DFT results

ZrMoS4 (P-6m2); rev-vdW-DF2 (remark: doubtful); density of states N(E) averaged over approximately E_F ± 0.2 eV 0.169 states/eV per atom
monoclinic NiSbTe₄ (No. 10), uniaxial strain ε = +0.8% along [100]; PBE+D3(BJ); V/N 26 Å³ per atom
cubic AlLiLu₄Se₈ (No. 216), (110) biaxial strain, ε = +1.2%; HSE06@PBE; computed band gap 1.4 eV
Sb₂Se₂Te, atomically thin sheet, uniaxial strain ε_yy = +0.75%, y in-plane and ⊥ shortest lattice vector; HSE06@PBE; ionisation energy 5.7 eV
tetragonal disodium disilicate (Na₂Si₂O₅) (No. 123), (100) biaxial strain, ε = -1%; PBE; lattice constant c 7.494 Å; ρ_calc 3.402 g/cm³; average nearest-neighbor distance 1.882 Å; distance from oxygen to the closest atom in its first coordination shell 1.692 Å; distance from oxygen to the furthest atom in its first coordination sphere 1.765 Å; lattice strain Δd/d_0 of the (100) planes 1.275 %; vs experiment: unstrained Na2Si2O5 (monoclinic, P21/c): density 2.6 g/cm³
hexagonal AlB₂N₃ (No. 193); LDA; min. optical phonon freq. at Γ (imag. as negative) -25.32 1/cm
zinc telluride (ZnTe), (001) biaxial strain, ε = +0.75%; PBE; elastic strain energy 0.617 meV/atom; mean biaxial stress (tension positive) 0.469 GPa
CsLi2Sb (Fm-3m); PBE+D4; electron band mass 0.38 mₑ
monoclinic ordered Ta₀.₅Nb₀.₅Al₃ (No. 12), external pressure of 8 GPa; PBEsol; V/N 15 Å³ per atom
rhombohedral ordered In₀.₂Ga₀.₆Al₀.₂Sb (No. 160); revTPSS; computed band gap 0.0 eV
HfTaNb2C4 (Cmmm); r²SCAN; unit cell dimension a 6.382 Å; unit-cell parameter b 9.030 Å; lattice constant c 3.187 Å; ρ_calc 10.73 g/cm³; average nearest-neighbor distance 2.243 Å; distance from niobium to the closest atom in its first coordination shell 2.255 Å
tetragonal O₄TiV (No. 119), F₂₂₂ starting geometry; CHGNet 0.3.0 (machine-learned potential); energy relative to the I4̄m2 phase 0.00 meV/atom
tetragonal Ge₃HfO₈ (No. 111); r²SCAN; hole effective mass (harmonic mean over directions) 1.749 mₑ
orthorhombic FV₂ (No. 69); PET-MAD-S 1.6 (machine-learned potential); min. optical phonon freq. at Γ (imag. as negative) 159.3 1/cm
monoclinic AgAlMo₂O₈ (No. 3), (001) biaxial strain, ε = -3%; PBE; unit cell dimension a 4.585 Å; unit-cell parameter b 5.646 Å; lattice constant c 5.131 Å; ρ_calc 5.686 g/cm³; average nearest-neighbor distance 1.868 Å; distance from silver to the closest atom in its first coordination shell 2.177 Å
monoclinic cadmium metavanadate (CdV₂O₆) (No. 12); PBE (remark: doubtful); hole effective mass (harmonic mean over directions) 3.863 mₑ
Sc₂SeTe₂, atomically thin sheet; PBEsol; ionisation energy 5.1 eV
FeGe2SeTe2 (P3m1); MACE-MPA-0 (machine-learned potential) (remark: not the ground state); polycrystalline shear modulus in the Voigt-Reuss-Hill approximation 10.98 GPa; modulus of elasticity (Hill average) 30.24 GPa; second-order elastic constant C11 78.22 GPa; second-order elastic constant C12 24.06 GPa; second-order elastic constant C13 29.54 GPa; second-order elastic constant C33 50.02 GPa
monoclinic Ge₄NiPd₂Pt (No. 6), (001) biaxial strain, ε = -4.5%; PBE; unit cell dimension a 5.435 Å; unit-cell parameter b 3.469 Å; lattice constant c 6.544 Å; ρ_calc 10.19 g/cm³; average nearest-neighbor distance 2.446 Å; distance from palladium to the closest atom in its first coordination shell 2.418 Å
tetragonal GaIn₂N₃ (No. 139), in the Sc₂GaN₃ lattice; PET-OMat-S (machine-learned potential); second-order elastic constant C44 129.6 GPa; Poisson's ratio (Voigt–Reuss–Hill average) 0.291; longitudinal acoustic velocity (polycrystalline average) 6.963 km/s; v_t (polycrystal) 3.780 km/s; θ_D from the mean sound velocity 563.4 K
hexagonal ordered W₀.₅Mo₀.₅Se₂ (No. 187), (0001) biaxial strain, ε = -1%; rev-vdW-DF2; elastic strain energy 3.060 meV/atom; mean biaxial stress (tension positive) -2.295 GPa
GaYN2 (R3m); PET-OMat-S (machine-learned potential) (remark: without LO-TO splitting); highest Γ-point phonon frequency 610 1/cm
cubic AlMoOs₂ (No. 225); PBE (remark: doubtful: it includes the strain energy of another functional's geometry); formation energy -0.1 eV per atom
triclinic SSe₅ (No. 1), uniaxial strain ε = -2% along [001]; LDA; hole effective mass (harmonic mean over directions) 0.181 mₑ; elastic strain energy 2.085 meV/atom; σ (uniaxial, tension positive) -1.420 GPa